| Crystal | Space group | Case | Theory | Remark | E_surf [J/m2] |
|---|---|---|---|---|---|
| rhombohedral sodium bismuth selenide NaBiSe2 | R3m | (11-20)-oriented surface, 4.9 Å thick layer | PBE | doubtful: it includes the strain energy of another functional's geometry | 0.17 |
| MoCoNiSi3 | R3m | (11-20) surface, 7.5 Å film | PBEsol | - | 2.11 |
| Mg4ZnO5 | Immm | (010) surface, 4.2 Å film | PBEsol | - | 0.96 |
| B2 BeCo | - | (110)-oriented surface, 14.5 Å thick layer | LDA (VWN) | doubtful: it includes the strain energy of another functional's geometry | 3.28 |
| monoclinic cobalt selenide Co3Se4 | C2/m | (001)-oriented surface, 10.6 Å thick layer | MACE-MPA-0 (machine-learned potential) | - | 0.87 |
| orthorhombic cesium lanthanum cadmium nitride CsLaCdN2 | Cmc2_1 | (100)-oriented surface, 7.4 Å thick layer | PBEsol | - | 0.71 |
| θ-Al2Cu | - | (101)-oriented surface, 11.3 Å thick layer | EAM (force field) | - | 1.22 |
| InGa2N3 | Cmc21 | (100) surface, 9.9 Å film | PBEsol+D3(BJ) | doubtful: it includes the strain energy of another functional's geometry | 2.13 |
| cuprite (Cu2O) | - | (111)-oriented surface, 7.3 Å thick layer | PBE | doubtful: it includes the strain energy of another functional's geometry | 0.70 |
| rhombohedral BInP2 | R3m | (11-20)-oriented surface, 7.3 Å thick layer | LDA | doubtful: it includes the strain energy of another functional's geometry | 0.36 |
| tetragonal nickel thallium sulfide Ni2TlS2 | I4/mmm | (101)-oriented surface, 10.7 Å thick layer | r2SCAN | doubtful: it includes the strain energy of another functional's geometry | 0.44 |
| orthorhombic ordered Sn0.5Ge0.5O2 | Cmmm | (100)-oriented surface, 12.9 Å thick layer | PBEsol | - | 1.16 |